{"formula": "CaFePdSi2", "sg": "I-4m2", "xc": "DFT (r2SCAN)", "computed band gap [eV]": 0.00}